Computed values

formula; system; functional; remark; result
amorphous ternary oxide containing gallium and zinc in a mole ratio of 1 to 5; "Zn atom (neighbours O at 1.88, 1.88 and 1.99 Å; nearest metal Zn at 2.76 Å; 2.18 Å from the defect) at an O vacancy (charge +1; the missing O was bonded to 1 Ga and 3 Zn; nearest metals Ga at 1.7 Å, Zn at 1.9 Å, Zn at 2.2 Å, Zn at 2.7 Å and Zn at 3.3 Å)"; r2SCAN; "a learned potential made the glass; the structure isn't a minimum in HSE06; this form is never the stable one in HSE06"; "site-projected s spin magnetisation (PAW sphere) 0.003 electrons; p contribution to the atom's net spin in its projector augmented-wave (PAW) sphere 0.009 electrons; d spin density integrated over the atom's PAW sphere 0.011 electrons"
amorphous In-Ga-Zn oxide (In:Ga:Zn = 1:3:2); "Zn atom (neighbours O at 1.88, 2.02, 2.09 and 2.09 Å; H at 1.77 Å; nearest metal Ga at 2.88 Å; 1.77 Å from the defect) at interstitial H (charge 0; as H on metal; nearest metals Zn at 1.8 Å, Ga at 2.4 Å, Ga at 2.6 Å, Ga at 3.1 Å and Ga at 3.3 Å)"; LAK on r2SCAN geometries; "a learned potential made the glass; this form is never the stable one in HSE06"; "site-projected s spin magnetisation (PAW sphere) -0.013 electrons; p contribution to the atom's net spin in its projector augmented-wave (PAW) sphere 0.010 electrons; d spin density integrated over the atom's PAW sphere 0.078 electrons"
a-In–Ga–Zn–O with cation ratio In:Ga:Zn = 1:4:1; "Ga atom (neighbours O at 1.82, 1.85, 1.86 and 1.89 Å; nearest metal Ga at 3.14 Å; 4.35 Å from the defect) at an O vacancy (charge +1; the missing O was bonded to 1 In and 2 Ga; nearest metals In at 1.2 Å, Ga at 2.6 Å, Ga at 3.1 Å, Ga at 3.3 Å and Zn at 3.4 Å)"; r2SCAN; "a learned potential made the glass; this form is never the stable one in HSE06"; "site-projected s spin magnetisation (PAW sphere) 0.002 electrons; p contribution to the atom's net spin in its projector augmented-wave (PAW) sphere 0.003 electrons; d spin density integrated over the atom's PAW sphere 0.002 electrons"
amorphous In-Ga-Zn oxide (In:Ga:Zn = 1:2:1); "H atom (neighbours Ga at 1.69 Å (which has 4 O), In at 2.23 Å (4 O); nearest O at 2.56 and 2.69 Å) at an O vacancy holding one H (charge 0; as H on metal; the missing O was bonded to 2 In, 1 Ga and 1 Zn; nearest metals In at 1.7 Å, Zn at 1.9 Å, Ga at 2.5 Å, In at 2.7 Å and Zn at 3.9 Å)"; LAK on r2SCAN geometries; "a learned potential made the glass; this form is never the stable one in HSE06"; site-projected s spin magnetisation (PAW sphere) 0.034 electrons
a-InGaZnO4; "O atom (neighbours Zn at 1.99 Å (which has 5 O), In at 2.03 Å (5 O), In at 2.05 Å (5 O); 1.57 Å from the defect) at an O vacancy (charge +1; the missing O was bonded to 3 In and 1 Ga; nearest metals In at 2.0 Å, In at 2.1 Å, In at 2.4 Å, Ga at 2.4 Å and Ga at 2.9 Å)"; HSE06 on r2SCAN geometries; "a learned potential made the glass; this form is never the stable one in HSE06"; "site-projected s spin magnetisation (PAW sphere) 0.007 electrons; p contribution to the atom's net spin in its projector augmented-wave (PAW) sphere 0.053 electrons"
amorphous Ga-Zn oxide (Ga:Zn = 2:1); "O atom (neighbours Ga at 1.89 Å (which has 3 O), Ga at 1.89 Å (4 O), Ga at 1.89 Å (3 O); 2.65 Å from the defect) at an O vacancy holding one H (charge 0; as H on metal; the missing O was bonded to 2 Ga and 1 Zn; nearest metals Zn at 1.9 Å, Ga at 2.0 Å, Ga at 2.5 Å, Ga at 2.7 Å and Ga at 3.2 Å)"; r2SCAN; "a learned potential made the glass; this form is never the stable one in HSE06"; "site-projected s spin magnetisation (PAW sphere) 0.008 electrons; p contribution to the atom's net spin in its projector augmented-wave (PAW) sphere 0.083 electrons"
amorphous In-Zn oxide (In:Zn = 1:2); "O atom (neighbours Zn at 2.07 Å (which has 4 O), In at 2.09 Å (4 O), In at 2.13 Å (5 O), In at 2.64 Å (5 O); 2.39 Å from the defect) at an O vacancy (charge +1; the missing O was bonded to 2 In and 1 Zn; nearest metals Zn at 1.7 Å, In at 1.8 Å, In at 2.3 Å, In at 3.3 Å and Zn at 3.6 Å)"; LAK on r2SCAN geometries; "a learned potential made the glass; this form is never the stable one in HSE06"; "site-projected s spin magnetisation (PAW sphere) 0.005 electrons; p contribution to the atom's net spin in its projector augmented-wave (PAW) sphere 0.050 electrons"
amorphous In-Ga-Zn oxide (In:Ga:Zn = 3:1:2); "H atom (neighbours Zn at 1.73 Å (which has 4 O), In at 1.87 Å (5 O); nearest O at 2.36 and 2.39 Å) at interstitial H (charge 0; as H on metal; nearest metals Zn at 1.7 Å, In at 1.9 Å, In at 2.8 Å, Zn at 2.9 Å and Zn at 3.0 Å)"; HSE06 on r2SCAN geometries; "a learned potential made the glass; the structure isn't a minimum in HSE06; this form is never the stable one in HSE06"; site-projected s spin magnetisation (PAW sphere) 0.132 electrons
amorphous In-Ga-Zn oxide (In:Ga:Zn = 5:1:3); "In atom (neighbours O at 2.08, 2.15, 2.18, 2.22, 2.31 and 2.37 Å; nearest metal Zn at 3.01 Å; 2.67 Å from the defect) at interstitial H (charge 0; as H on metal; nearest metals Zn at 1.7 Å, In at 2.7 Å, In at 2.9 Å, Zn at 2.9 Å and In at 3.5 Å)"; LAK on r2SCAN geometries; "a learned potential made the glass; the structure isn't a minimum in HSE06; this form is never the stable one in HSE06"; "site-projected s spin magnetisation (PAW sphere) -0.003 electrons; p contribution to the atom's net spin in its projector augmented-wave (PAW) sphere -0.004 electrons; d spin density integrated over the atom's PAW sphere 0.000 electrons"
amorphous Ga-Zn oxide (Ga:Zn = 5:1); "O atom (neighbours Ga at 1.86 Å (which has 4 O), Ga at 1.90 Å (4 O), Ga at 2.08 Å (5 O); 1.71 Å from the defect) at an O vacancy (charge +1; the missing O was bonded to 2 Ga and 1 Zn; nearest metals Ga at 1.7 Å, Ga at 2.5 Å, Zn at 2.8 Å, Ga at 3.4 Å and Ga at 3.6 Å)"; LAK on r2SCAN geometries; "a learned potential made the glass; it may ionize in a larger cell; this form is never the stable one in HSE06"; "site-projected s spin magnetisation (PAW sphere) 0.014 electrons; p contribution to the atom's net spin in its projector augmented-wave (PAW) sphere 0.045 electrons"
a-In–Ga–Zn–O with cation ratio In:Ga:Zn = 1:1:4; "In atom (neighbours O at 2.09, 2.10, 2.11, 2.16 and 2.22 Å; nearest metal Zn at 2.98 Å; 4.83 Å from the defect) at an O vacancy (charge +1; the missing O was bonded to 1 Ga and 2 Zn; nearest metals Ga at 1.8 Å, Zn at 2.0 Å, Zn at 2.3 Å, Zn at 3.1 Å and Zn at 3.1 Å)"; r2SCAN; "a learned potential made the glass; this form is never the stable one in HSE06"; "site-projected s spin magnetisation (PAW sphere) 0.004 electrons; p contribution to the atom's net spin in its projector augmented-wave (PAW) sphere 0.002 electrons; d spin density integrated over the atom's PAW sphere 0.001 electrons"
amorphous Ga2O3; "O atom (neighbours Ga at 1.87 Å (which has 4 O), Ga at 1.90 Å (4 O), Ga at 2.13 Å (4 O); 2.45 Å from the defect) at an O vacancy (charge +1; the missing O was bonded to 3 Ga; nearest metals Ga at 1.8 Å, Ga at 1.9 Å, Ga at 2.6 Å, Ga at 3.1 Å and Ga at 3.5 Å)"; LAK on r2SCAN geometries; "a learned potential made the glass; this form is never the stable one in HSE06"; "site-projected s spin magnetisation (PAW sphere) 0.012 electrons; p contribution to the atom's net spin in its projector augmented-wave (PAW) sphere 0.054 electrons"
a-In–Ga–Zn–O with cation ratio In:Ga:Zn = 2:1:1; "O atom (neighbours Ga at 1.88 Å (which has 4 O), In at 2.11 Å (6 O), In at 2.12 Å (6 O); 2.48 Å from the defect) at an O vacancy (charge +1; the missing O was bonded to 1 In, 2 Ga and 1 Zn; nearest metals Ga at 1.8 Å, Ga at 1.9 Å, In at 2.2 Å, Zn at 2.2 Å and In at 3.7 Å)"; HSE06 on r2SCAN geometries; "a learned potential made the glass; this form is never the stable one in HSE06"; "site-projected s spin magnetisation (PAW sphere) 0.008 electrons; p contribution to the atom's net spin in its projector augmented-wave (PAW) sphere 0.058 electrons"
a-In–Ga–Zn–O with cation ratio In:Ga:Zn = 5:1:6; "Zn atom (neighbours O at 1.91, 1.91 and 2.05 Å; nearest metal Zn at 2.87 Å; 1.92 Å from the defect) with the most spin in its sphere at an O vacancy (charge +1; the missing O was bonded to 1 In and 2 Zn; nearest metals Zn at 1.9 Å, Zn at 1.9 Å, In at 2.3 Å, Zn at 2.8 Å and Zn at 3.1 Å)"; LAK on r2SCAN geometries; "a learned potential made the glass; it may ionize in a larger cell; this form is never the stable one in HSE06"; "site-projected s spin magnetisation (PAW sphere) 0.035 electrons; p contribution to the atom's net spin in its projector augmented-wave (PAW) sphere 0.042 electrons; d spin density integrated over the atom's PAW sphere 0.012 electrons"
a-In–Ga–Zn–O with cation ratio In:Ga:Zn = 1:1:2; "In atom (neighbours O at 2.11, 2.12, 2.17, 2.24 and 2.31 Å; nearest metal In at 3.27 Å; 2.46 Å from the defect) at an O vacancy (charge +1; the missing O was bonded to 2 In and 2 Zn; nearest metals Zn at 1.9 Å, In at 2.0 Å, In at 2.5 Å, Zn at 3.0 Å and Ga at 3.4 Å)"; LAK on r2SCAN geometries; "a learned potential made the glass; this form is never the stable one in HSE06"; "site-projected s spin magnetisation (PAW sphere) 0.003 electrons; p contribution to the atom's net spin in its projector augmented-wave (PAW) sphere 0.004 electrons; d spin density integrated over the atom's PAW sphere 0.004 electrons"
amorphous ternary oxide containing indium and zinc in a mole ratio of 1 to 1; "In atom (neighbours O at 2.14, 2.17, 2.19, 2.21, 2.22 and 2.35 Å; nearest metal Zn at 2.91 Å; 4.28 Å from the defect) at interstitial H (charge 0; as H on metal; nearest metals Zn at 1.7 Å, In at 2.1 Å, In at 2.4 Å, In at 3.0 Å and In at 3.3 Å)"; LAK on r2SCAN geometries; "a learned potential made the glass; the structure isn't a minimum in HSE06; this form is never the stable one in HSE06"; "site-projected s spin magnetisation (PAW sphere) -0.002 electrons; p contribution to the atom's net spin in its projector augmented-wave (PAW) sphere 0.000 electrons; d spin density integrated over the atom's PAW sphere 0.001 electrons"
amorphous ternary oxide containing indium and zinc in a mole ratio of 1 to 5; "O atom (neighbours Zn at 1.97 Å (which has 4 O), Zn at 2.02 Å (4 O), Zn at 2.04 Å (4 O), Zn at 2.12 Å (3 O); 2.35 Å from the defect) with the most spin in its sphere at an O vacancy holding two H (charge +1; as two H on metals; the missing O was bonded to 4 Zn; nearest metals Zn at 1.8 Å, Zn at 1.9 Å, Zn at 2.3 Å, Zn at 2.4 Å and Zn at 3.1 Å)"; LAK on r2SCAN geometries; "a learned potential made the glass; the structure isn't a minimum in HSE06; this form is never the stable one in HSE06"; "site-projected s spin magnetisation (PAW sphere) 0.005 electrons; p contribution to the atom's net spin in its projector augmented-wave (PAW) sphere 0.152 electrons"
amorphous In-Ga oxide (In:Ga = 1:5); "Ga atom (neighbours O at 1.86, 1.89 and 1.89 Å; nearest metal Ga at 2.80 Å; 1.6 Å from the defect) with the most spin in its sphere at an O vacancy (charge +1; the missing O was bonded to 3 Ga; nearest metals Ga at 1.6 Å, Ga at 1.8 Å, Ga at 2.1 Å, Ga at 3.2 Å and Ga at 3.9 Å)"; r2SCAN; "a learned potential made the glass; this form is never the stable one in HSE06"; "site-projected s spin magnetisation (PAW sphere) 0.082 electrons; p contribution to the atom's net spin in its projector augmented-wave (PAW) sphere 0.097 electrons; d spin density integrated over the atom's PAW sphere 0.014 electrons"
a-In–Ga–Zn–O with cation ratio In:Ga:Zn = 2:1:2; "In atom (neighbours O at 2.10, 2.12, 2.15, 2.24 and 2.32 Å; nearest metal Zn at 2.99 Å; 3.68 Å from the defect) at interstitial H (charge 0; as H on metal; nearest metals Zn at 1.7 Å, Zn at 1.8 Å, In at 2.9 Å, In at 3.3 Å and In at 3.5 Å)"; LAK on r2SCAN geometries; "a learned potential made the glass; the structure isn't a minimum in HSE06; this form is never the stable one in HSE06"; "site-projected s spin magnetisation (PAW sphere) -0.002 electrons; p contribution to the atom's net spin in its projector augmented-wave (PAW) sphere -0.002 electrons; d spin density integrated over the atom's PAW sphere 0.000 electrons"
amorphous In-Ga oxide (In:Ga = 3:1); "O atom (neighbours In at 2.01 Å (which has 4 O), In at 2.13 Å (6 O), In at 2.23 Å (6 O); 2.6 Å from the defect) at an O vacancy (charge +1; the missing O was bonded to 4 In; nearest metals In at 2.2 Å, In at 2.3 Å, In at 2.3 Å, In at 2.4 Å and In at 3.6 Å)"; LAK on r2SCAN geometries; "a learned potential made the glass; it may ionize in a larger cell; this form is never the stable one in HSE06"; "site-projected s spin magnetisation (PAW sphere) 0.005 electrons; p contribution to the atom's net spin in its projector augmented-wave (PAW) sphere 0.041 electrons"
a-In–Ga–Zn–O with cation ratio In:Ga:Zn = 2:3:1; "In atom (neighbours O at 2.08, 2.09, 2.14 and 2.31 Å; H at 2.07 Å; nearest metal Ga at 2.95 Å; 1.93 Å from the defect) at an O vacancy holding one H (charge 0; as H on metal; the missing O was bonded to 1 In and 2 Ga; nearest metals Ga at 1.9 Å, In at 1.9 Å, Ga at 2.1 Å, Ga at 3.1 Å and Ga at 3.6 Å)"; r2SCAN; "a learned potential made the glass; this form is never the stable one in HSE06"; "site-projected s spin magnetisation (PAW sphere) 0.043 electrons; p contribution to the atom's net spin in its projector augmented-wave (PAW) sphere 0.026 electrons; d spin density integrated over the atom's PAW sphere 0.007 electrons"
a-In–Ga–Zn–O with cation ratio In:Ga:Zn = 3:2:1; "O atom (neighbours Ga at 1.80 Å (which has 3 O), In at 2.13 Å (6 O), In at 2.61 Å (6 O); 3.09 Å from the defect) at an O vacancy (charge +1; the missing O was bonded to 2 In and 2 Ga; nearest metals Ga at 1.8 Å, Ga at 1.9 Å, In at 2.2 Å, In at 2.4 Å and Ga at 3.5 Å)"; LAK on r2SCAN geometries; "a learned potential made the glass; this form is never the stable one in HSE06"; "site-projected s spin magnetisation (PAW sphere) 0.006 electrons; p contribution to the atom's net spin in its projector augmented-wave (PAW) sphere 0.070 electrons"
amorphous ternary oxide containing indium and zinc in a mole ratio of 2 to 1; "In atom (neighbours O at 2.06, 2.08, 2.10, 2.19 and 2.23 Å; nearest metal Zn at 3.20 Å; 4.65 Å from the defect) at an O vacancy (charge +1; the missing O was bonded to 1 In and 3 Zn; nearest metals Zn at 1.9 Å, Zn at 2.4 Å, In at 2.4 Å, Zn at 2.5 Å and In at 3.3 Å)"; HSE06 on r2SCAN geometries; "a learned potential made the glass; this form is never the stable one in HSE06"; "site-projected s spin magnetisation (PAW sphere) -0.001 electrons; p contribution to the atom's net spin in its projector augmented-wave (PAW) sphere -0.001 electrons; d spin density integrated over the atom's PAW sphere 0.000 electrons"
amorphous ternary oxide containing indium and zinc in a mole ratio of 1 to 3; "Zn atom (neighbours O at 2.02, 2.05, 2.06 and 2.24 Å; H at 1.76 Å; nearest metal Zn at 2.76 Å; 1.76 Å from the defect) at interstitial H (charge 0; as H on metal; nearest metals Zn at 1.7 Å, Zn at 1.8 Å, Zn at 2.5 Å, Zn at 2.8 Å and Zn at 2.8 Å)"; LAK on r2SCAN geometries; "a learned potential made the glass; the structure isn't a minimum in HSE06; this form is never the stable one in HSE06"; "site-projected s spin magnetisation (PAW sphere) -0.007 electrons; p contribution to the atom's net spin in its projector augmented-wave (PAW) sphere 0.018 electrons; d spin density integrated over the atom's PAW sphere 0.046 electrons"